Simulation summary

## HF on the (0001) face of β-Si3N4 carrying 6.0 Si–H and 6.0 NH per square nanometre, coverage 0.67 per nm², intact
RPA+rSE@PBEsol//r2SCAN+rVV10 results
remark: not checked against measurements
adsorbate binding energy E_b (more negative = stronger binding): -0.48 eV